DFT results

DFT (PBE) run on Mg2SnSiN4 (space group I-4), neutral magnesium vacancy defect (VMg) (site 2 of 2), 32-site supercell finished: total spin magnetic moment of the cell = 2 μ_B, largest atomic spin magnetic moment = 0.330 μ_B
DFT (PBEsol) run on galena (lead monosulfide), neutral sulfur on the lead site (SPb), 32-site supercell (remark: doubtful) finished: total spin magnetic moment of the cell = 1.942 μ_B
PBE+D3 run on RbKH2 (space group R-3m), neutral rubidium vacancy defect (VRb), 28-site supercell finished: total spin magnetic moment of the cell = 1 μ_B, largest atomic spin magnetic moment = 0.089 μ_B
PBEsol+U run on CdZn5O6 (space group P3m1), Cu substituting for Zn (site 1 of 5), 1 in 15 finished: total spin magnetic moment of the cell = 0.998 μ_B, largest atomic spin magnetic moment = 0.811 μ_B
DFT (LDA) run on chromic sulfide (space group R-3), neutral chromium self-interstitial (Cr(i)), 30-site supercell (remark: doubtful: the moment doesn't fit the electron count, so bands are partly filled on this k-mesh) finished: total spin magnetic moment of the cell = 5.465 μ_B, largest atomic spin magnetic moment = 2.035 μ_B
DFT (PBE) run on GeSi3 (space group P2/m), neutral silicon vacancy defect (VSi) (next to 4 Si), 32-site supercell (remark: doubtful: the moment doesn't fit the electron count, so bands are partly filled on this k-mesh) finished: total spin magnetic moment of the cell = 0.518 μ_B, largest atomic spin magnetic moment = 0.090 μ_B
DFT (r2SCAN) run on cubic potassium zinc trifluoride, zinc-site gallium (GaZn), Ga doping level: 12.5% (remark: doubtful) finished: total spin magnetic moment of the cell = 0.481 μ_B, largest atomic spin magnetic moment = 0.191 μ_B
DFT (PBE) run on cubic RbCdF3 (space group Pm-3m), neutral F vacancy, 40-atom cell (remark: doubtful: the moment doesn't fit the electron count, so bands are partly filled on this k-mesh) finished: total spin magnetic moment of the cell = 0.750 μ_B, largest atomic spin magnetic moment = 0.056 μ_B